{"formula": "bilayer-stepped 4H-SiC(000-1):H surface", "case": "reaction CH3(g) + H* → CH4(g) (abstraction by a radical) at a surface Si atom at a step's edge, cell cross-section 2.62 nm² parallel to the surface", "xc": "ωB97M-V//r2SCAN+rVV10", "remark": "r2SCAN+rVV10 missed its lab check on barriers", "Ea from the adsorbed state [eV]": 0.34, "transition-state energy relative to the separated reactants [eV]": 0.19, "reverse barrier height with respect to the products in their adsorbed state [eV]": 1.07, "effective energy barrier including the desorption step (largest climb from any state to any later state) [eV]": 0.34}
{"formula": "amorphous HfO2 surface with an OH density of 6.7 nm⁻²", "case": "reaction PhSH → SPh* + H* (by S-H scission; PhSH = benzenethiol), cell footprint 1.19 nm²", "xc": "rev-vdW-DF2//r2SCAN+rVV10", "remark": "r2SCAN+rVV10 missed its lab check on barriers; one patch of a glass that a learned potential made", "activation barrier relative to the adsorbed state [eV]": 0.11, "transition-state energy relative to the separated reactants [eV]": -0.79}
{"formula": "methylated amorphous SiO2 (a model of SiOCH), with 2.8 Si-CH3 and 1.4 OH per nm²", "case": "reaction O-H* + APTES → O-Si(OEt)2(C3H8N)* + EtOH (APTES = (3-aminopropyl)triethoxysilane), 1.45 nm² cell", "xc": "ωB97M-V//r2SCAN+rVV10", "remark": "r2SCAN+rVV10 missed its lab check on barriers; one patch of a glass that a learned potential made; the slab may have a lower form", "activation barrier relative to the adsorbed state [eV]": 1.24, "transition-state energy relative to the separated reactants [eV]": -0.25}
{"formula": "HfF4(100) surface with one added formula unit of HfF4", "case": "ligand transfer F* + SiCl4 → Cl* + SiFCl3, which hands Cl to the added Hf atom (originally bonded to 6 F), simulation cell with a 1.52 nm² cross-section parallel to the surface", "xc": "rev-vdW-DF2//r2SCAN+rVV10", "remark": "r2SCAN+rVV10 missed its lab check on barriers", "Ea from the adsorbed state [eV]": 0.62, "transition-state energy relative to the separated reactants [eV]": 0.24, "energy barrier of the back reaction from the adsorbed products [eV]": 0.74, "overall activation barrier including product desorption (maximum energy increase from any state to a subsequent one) [eV]": 0.62}
{"formula": "adsorbate-free anatase TiO2(101)", "case": "etch step *Ti + *OH + HCl(g) → *Ti-Cl + H2O(g) (HCl turning OH into H2O; once the site has reacted with 1 HCl), simulation cell with a 1.16 nm² cross-section parallel to the surface", "xc": "RPBE//r2SCAN+rVV10", "remark": "not checked against measurements; the barrier may be largely the molecule's release from another site", "Ea from the adsorbed state [eV]": 0.49, "transition-state energy relative to the separated reactants [eV]": 0.38, "energy barrier of the back reaction from the adsorbed products [eV]": 0.48, "overall activation barrier including product desorption (maximum energy increase from any state to a subsequent one) [eV]": 0.49}
{"formula": "amorphous Si3N4 with 4.3 NH2 and 4.3 NH per nm²", "case": "reaction [C2H3O2]* + Mo(PhEt)2 → [C2H3O2]Mo(PhEt)* + PhEt (Mo(PhEt)2 = bis(ethylbenzene)molybdenum) at a full inhibitor layer of acetic acid (bound by AcOH + NH2* → C2H3O2* + NH3; 4.3 per nm²), 1.16 nm² cell", "xc": "optB88-vdW//r2SCAN+rVV10", "remark": "not checked against measurements; crowded by its periodic images; from a constrained structure, not a true saddle; its edge-sharing tetrahedra may be unusually reactive; one patch of a glass that a learned potential made; the slab has a lower form; the top may be a constrained point on the way into the layer", "activation barrier relative to the adsorbed state [eV]": 2.34}
{"formula": "a-SiOCN (11 at.% H, Si40O40N18C10H14 supercell)", "case": "reaction Si-N + H2O → Si-OH + H-N of one molecule with one Si-N bond, average of 3 typical bonds", "xc": "r2SCAN+rVV10", "remark": "barely checked against measurements; the glass is a bond-switching model; probably about 0.2 eV too low, to judge by coupled cluster on molecules; at some sites the attacked bond doesn't fully break; at some sites a higher saddle may lie on the way", "activation energy relative to the molecule's lowest-energy state next to the bond [eV]": 1.94}
{"formula": "unpassivated, adsorbate-free Si(001) surface, 2×1", "case": "reaction SiH2Cl2(g) → SiHCl2* + H* (dissociative adsorption) at neighbouring atoms of two dimers in one row (bare Ge and bare Ge), cell cross-section 2.36 nm² parallel to the surface", "xc": "rev-vdW-DF2//r2SCAN+rVV10", "remark": "r2SCAN+rVV10 missed its lab check on barriers; a state with two lone dangling bonds may have a lower, spin-polarized form", "Ea from the adsorbed state [eV]": 0.49, "transition-state energy relative to the separated reactants [eV]": 0.05, "reverse reaction barrier [eV]": 1.25, "overall barrier height, largest energy difference between any state and a later, higher one [eV]": 0.49}
{"formula": "Cu2O(100) with bridging OH at an areal density of 5.6/nm², standing in for copper's native oxide", "case": "reaction Hf(NO3)4 → Hf(NO3)3* + NO3*, cell footprint 1.43 nm²", "xc": "rev-vdW-DF2//r2SCAN+rVV10", "remark": "r2SCAN+rVV10 missed its lab check on barriers", "activation barrier relative to the adsorbed state [eV]": 1.34, "transition-state energy relative to the separated reactants [eV]": -0.09}
{"formula": "adsorbate-free amorphous InGaZnO4", "case": "etch step (*F)2(*O)2(*OH)Zn → the surface without it + ZnF2(g) (ZnF2 leaving; once the site has reacted with 2 HF), simulation cell with a 1.16 nm² cross-section parallel to the surface", "xc": "r2SCAN+rVV10", "remark": "not checked against measurements; one patch of a glass that a learned potential made; other bonds change too; the products lie above the transition state; the saddle covers only part of the step", "forward activation energy [eV]": 1.12, "overall activation barrier including product desorption (maximum energy increase from any state to a subsequent one) [eV]": 3.05}
{"formula": "Cl-terminated Si(111)", "case": "reaction P(SiH3)3(g) + Cl* → P(SiH3)2* + SiH3Cl(g) (exchange with a surface group; the two bonds swap partners) at a surface Si atom, calculated in a cell of 1.15 square nanometers", "xc": "rev-vdW-DF2//r2SCAN+rVV10", "remark": "not checked against measurements", "activation energy Ea measured from the adsorbed state [eV]": 2.78, "transition-state energy relative to the separated reactants [eV]": 2.41, "back-reaction barrier from the surface-bound products [eV]": 2.18, "overall Ea (max. rise from any state to a later state, incl. desorption) [eV]": 2.78}
{"formula": "amorphous MoO3 slab with a surface OH density of 4.1 per nm², modeling the native oxide on molybdenum", "case": "reaction O-H* + Mo(NtBu)2(NMe2)2 → O-Mo(NtBu)(NHtBu)(NMe2)2* (Mo(NtBu)2(NMe2)2 = bis(tert-butylimido)bis(dimethylamido)molybdenum), cell footprint 1.46 nm²", "xc": "rev-vdW-DF2//r2SCAN+rVV10", "remark": "r2SCAN+rVV10 missed its lab check on barriers; a lower path may exist; an electron probably moves on adsorption; one patch of a glass that a learned potential made; the adsorbed molecule is an ion", "activation barrier relative to the adsorbed state [eV]": 0.30}